Calculated properties

Formula  System  Method  Shortest Al–C distance around Al (×4) [Å]  Harmonic aluminum–carbon stretch constant for the 4 closest carbon atoms [eV/Å²]
4H-silicon carbide  Al dopant on a Si site, 4H polytype, hexagonal (h) Si site, charge -1  DFT (r2SCAN)  1.97  8.9
cubic diamond (carbon)  substitutional Al impurity, charge -1  DFT (r2SCAN)  1.77  27.6